We ran r2SCAN meta-GGA on an O atom (bonded to 2 In and 1 Ga at 1.83 to 2.09 Å) in a-In–Ga–Zn–O with cation ratio In:Ga:Zn = 3:1:1 (non-defective cell, melt-quench realization 7) (remark: such values missed their lab check; a learned potential made the glass) and found that its ¹⁷O quadrupole coupling constant (C_Q) is 5.47 MHz and its asymmetry η_Q of the quadrupole coupling tensor is 0.22.
When interfacial diffusion of Cu at the Ru(0001)/TiN(111) coincidence interface with N-terminated TiN (domain-matched at 16:13 surface unit cells, 13.9° twist, TiN carrying strains of 0.3% and 0.3%) is calculated with DFT (PBEsol) (remark: the same calculation in r2SCAN missed its lab check; an idealized interface), the substitutional Cu energy relative to the most stable Cu site there is 0.00 eV.
We ran DD-PBE0 on HSE06 geometries on a vacancy–Si defect pair (V_{Al}–Si_{Al}) in w-AlN (charge 0, spin 1, about C1 symmetry, nucleus: Al with 4 N at 1.87 to 1.89 Å, 3.79 Å from the atom with the most spin, mean of 2 alike) and found that its aluminum-27 nuclear quadrupole coupling eQV_zz/h is 3.10 MHz and its spin density integrated over the atom's Voronoi cell is 0.000 electrons.
When an O atom (bonded to 2 In and 1 Zn at 2.02 to 2.29 Å) in amorphous In-Zn-O with In:Zn = 2:1 (non-defective cell, melt-quench realization 8) is calculated with HSE06 on r2SCAN geometries (remark: such values missed their lab check; a learned potential made the glass), the ¹⁷O quadrupole coupling constant (C_Q) is 4.92 MHz.
When (La, W) co-doped monoclinic Hf₀.₅Zr₀.₅O₂ (P21/c) with 6.25% La and 3.12% W on the cation sites (relaxed lattice parameters and positions (zero stress), one Zr₁₅Hf₁₄La₂WO₆₄ SQS, no configurational averaging) is calculated with HSE06 hybrid DFT (remark: not checked against measurements), the calculated E_g (counting any defect levels) is 4.13 eV.
We ran r2SCAN meta-GGA on a Zn atom (bonded to 4 O; 3.77 Å from the defect) at an O vacancy holding one H (charge -1; as H on metal; the missing O was bonded to 1 In, 1 Ga and 2 Zn; nearest metals Ga at 1.7 Å, Zn at 1.9 Å, Zn at 1.9 Å, In at 2.6 Å and Ga at 3.2 Å) in a-In–Ga–Zn–O with cation ratio In:Ga:Zn = 4:2:3 (remark: such values missed their lab check; a learned potential made the glass; metals trap two of the electrons, and in HSE06 such forms are almost never as stable as charge +1) and found that its electric quadrupole interaction constant C_Q(⁶⁷Zn) is -19.1 MHz and its asymmetry η_Q of the quadrupole coupling tensor is 0.24.
We ran ωB97M-V//ωB97X-D3(BJ) on the reactant complex (RC) of the protolysis SnCl₂(g) + CH₃SH(g) → Sn(CH₃S)Cl(g) + HCl(g) (S = 0) (remark: not checked against measurements) and found that its ΔH(298 K) relative to separated reactants is -63.6 kJ mol⁻¹.
When W/Ir(111) (single adatom, 3% biaxial tensile strain) is calculated with DFT (PBEsol) (remark: the same calculation in r2SCAN+rVV10 missed its lab check on metal adatoms), the energy of adsorption from the free atom (negative for stable adsorption) is -7.994 eV.
When the etch step Br2(g) → Br (on 1 Ge) + Br (on 1 O) (Br2 breaking its Br-Br bond) on bare GeO₂ rutile (110) (cell area 1.07 nm²) is calculated with rev-vdW-DF2//r2SCAN+rVV10 (remark: not checked against measurements; may be too low, as electrons may enter the slab's coarsely sampled conduction band; sensitive to the slab's thickness), the energy barrier from the adsorbed reactants to the transition state is 1.07 eV, the E(TS) − E(separated reactants) is 0.37 eV, the backward activation energy E_a,b is 0.68 eV and the ΔE‡_overall (maximum of E_j − E_i with state j after state i) is 1.07 eV.
We ran optB88-vdW//rev-vdW-DF2 on the reaction CH3N(CH3)CH2CH2N* → CH3N(CH2)CH2CH2N* + H* on Co/Si-terminated CoSi2(110) (remark: the same calculation in rev-vdW-DF2 missed its lab check) and found that its forward barrier E_a,fwd, referenced to the adsorbed reactant is 1.08 eV.
When Pca2₁ Hf₀.₅Zr₀.₅O₂ with Sr on 3.12% and W on 3.12% of the cation sites (at zero stress, single quasirandom Hf₁₅Zr₁₅SrWO₆₄ supercell without domain walls, tensor axes: 1 long axis, 3 along P (P = 0 in fluorite)) is calculated with r2SCAN meta-GGA (remark: not checked against measurements), the piezoelectric tensor element e33 is -1.66 C m⁻², the piezoelectric tensor element e31 is -2.74 C m⁻², the piezoelectric tensor element e32 is -1.86 C m⁻², the piezoelectric tensor element e15 is -0.41 C m⁻² and the piezoelectric tensor element e24 is 0.67 C m⁻².
We ran r2SCAN meta-GGA on an interstitial Cd atom in porous organosilicate glass (SiCOH) with two methyls per three Si atoms (charge state q = +1, electron chemical potential at midgap, average over the cells' most stable sites) (remark: not checked against measurements; the glass is a bond-switching model) and found that its dissolution energy relative to bulk Cd is 2.19 eV and its insertion energy relative to an isolated Cd atom is 1.12 eV.
When O on F's site next to a vacancy of F in CaF2 [Fm-3m] (in its lowest form at each charge) is calculated with DD-r2SCAN (remark: not checked against measurements), the trace of the relaxation volume tensor for q = +1, E_F at the VBM is 3.2 Å^3 and the relaxation volume ΔV_rel of the +1 charge state, Fermi energy at the conduction band edge is 14.6 Å^3.
We ran r2SCAN meta-GGA on a Ga atom (bonded to 4 O; 3.70 Å from the defect) at interstitial H (charge -1; as H on metal; nearest metals Ga at 1.6 Å, Zn at 1.8 Å, Zn at 3.0 Å, Ga at 3.4 Å and Ga at 3.4 Å) in amorphous Ga-Zn-O with Ga:Zn = 2:1 (remark: not checked against measurements; a learned potential made the glass; usually not the lowest form at this charge; without the cell's charged background, about 0.2 eV higher per unit of positive charge; with the core hole its sign may differ) and found that its Ga 1s BE shift (initial state only) vs. mean Ga BE of the defect-free film is 0.01 eV and its initial-state gallium 1s core-electron binding energy minus that of the same atom without the defect is 0.03 eV.
We ran ωB97M-V/SMD//B3LYP-D4 on Si-Si bond breaking in SiHF-Si by H2O with NH₃ assistance, edge site, ten-atom Si cage with H termination, (100)-face cluster model, aqueous (3 additional explicit water molecules, 1 M etchant, associative mechanism) (remark: this method missed its lab check) and found that its free energy of the pre-reaction complex with respect to the isolated reactants at 25 °C is 23.9 kJ mol⁻¹, its activation free energy ΔG‡ from the isolated reactants to TS1 at 25 °C (H transfer with formation of the Si-O bond) is 26.6 kJ mol⁻¹, its relative free energy ΔG of the adduct IM1 at 25 °C (separated reactants taken as zero) is 11.0 kJ mol⁻¹, its G_rel of intermediate 2 after bond scission and attachment of a new group to the center (25 °C, reference: separated reactants) is 16.5 kJ mol⁻¹, its relative Gibbs energy of the third transition state (hydrogen transfer, 25 °C, separated reactants = 0) is 24.2 kJ mol⁻¹ and its ΔG(separated reactants → product complex) at 25 °C is -65.2 kJ mol⁻¹.
We ran HSE06 on r2SCAN+rVV10 geometries on polar orthorhombic HfO₂ doped with 3.12% Sr (cation-site basis) with both compensating (1.56%) and uncompensated (3.12%) vacancies on the O sites (zero stress, single Hf₃₁SrO₆₁ SQS, homogeneous polarization switching via the tetragonal phase) and found that its calculated E_g (at the transition state) is 2.49 eV.
When a F–Ti defect pair (Fᵢ–Ti_{Si}) in 4H-SiC [P6₃mc, #186] (4H polytype, charge +1, on the Si site with 4 C at 1.88 to 1.89 Å, atom: Ti with 1 F at 1.86 Å, 4 C at 1.99 to 2.11 Å and 3 Si at 2.55 Å, part of the defect) is calculated with r2SCAN meta-GGA, the ground-state Bader charge of Ti is 1.75 e.
When an O atom (bonded to 3 Ga; 2.81 Å from the defect) at an O vacancy holding one H (charge +1; as H on metal; the missing O was bonded to 3 Ga; nearest metals Ga at 1.6 Å, Ga at 1.9 Å, Ga at 2.3 Å, Ga at 3.2 Å and Ga at 3.6 Å) in amorphous Ga-Zn-O with Ga:Zn = 5:1 is calculated with HSE06 on r2SCAN geometries (remark: such values missed their lab check; a learned potential made the glass; includes a lasting rearrangement of the glass), the ¹⁷O quadrupole coupling constant (C_Q) is 6.00 MHz.
When As on Ga's site in CuAu-I ordered InGaAs2 [P-4m2] (net spin 0 μB at charge +2 and 1 μB at charge +1) is calculated with HISS (remark: this method missed its lab check), the double donor level (+/2+) above E_v is 0.44 eV and the double donor level (+/2+) below E_c is 0.50 eV.
When the gas-phase ligand exchange TiH3F + SiH4 → TiH4 + SiH3F is calculated with PBE0-D3(BJ)//ωB97X-D3(BJ) (remark: not checked against measurements), the ΔH_r(T = 298 K) is 127.8 kJ mol⁻¹.
When H substituting for one Al atom at a depth of 4.3 Å in Al/Rh-terminated RhAl(110) (H off-centre in the vacancy, vacancy formation energy included) is calculated with rev-vdW-DF2 (remark: this method missed its lab check on pure metals), the substitutional formation energy of H on the Al site relative to ½ H₂(g) and bulk Al is 2.84 eV.
When the reaction SiH3* → SiH2* + H* (further dissociation; following SiH3(NiPr2) → SiH3* + NiPr2*; the grafted Si is bonded to one O of the surface) on clean monoclinic HfO₂ (1̄11) surface (cell area 1.31 nm²) is calculated with transition-state theory on HSE06-D3(BJ)//r2SCAN+rVV10 (remark: not checked against measurements), the log10 of the barrier-crossing rate constant (k in s⁻¹) at 100 °C is 2.2, the log10 of the barrier-crossing rate constant (k in s⁻¹) at 200 °C is 4.3, the log10 of the barrier-crossing rate constant (k in s⁻¹) at 300 °C is 5.6 and the log10 of the barrier-crossing rate constant (k in s⁻¹) at 400 °C is 6.5.
We ran r2SCAN meta-GGA on an O atom (bonded to 2 Ga and 2 Zn; 3.44 Å from the defect) at an O vacancy (charge +2; the missing O was bonded to 1 Ga and 3 Zn; nearest metals Ga at 2.1 Å, Zn at 2.7 Å, Zn at 2.8 Å, Zn at 2.9 Å and Ga at 3.2 Å) in amorphous Ga-Zn-O with Ga:Zn = 1:1 (remark: such values missed their lab check; a learned potential made the glass; includes a lasting rearrangement of the glass) and found that its ¹⁷O quadrupole coupling constant (C_Q) is -1.15 MHz and its asymmetry η_Q of the quadrupole coupling tensor is 0.52.
We ran transition-state theory on HSE06-D3(BJ)//r2SCAN+rVV10 with a ωB97M-V cluster correction on the etch step FNO(g) → F (held as an anion, near the surface but with no covalent bond to it) + NO (near the surface, with no covalent bond to it), with none of the surface's bonds parted, where the NO is held as a cation (the first reaction of FNO near the Si-Si back bond of (*Si)2(*SiCl)SiCl) on Si(100)-(2×1), with one Cl on each dimer atom (1.18 nm² cell) (remark: r2SCAN+rVV10 missed its lab check on barriers; a lower path may exist; another bond may react more easily; the saddle may be that of another motion) and found that its log10 reaction rate (s⁻¹ per free site, from gas, 1 Torr, 25 °C) is 0.7, its log10 reaction rate (s⁻¹ per free site, from gas, 1 Torr, 250 °C) is 1.2 and its log10 reaction rate (s⁻¹ per free site, from gas, 1 Torr, 600 °C) is 1.6.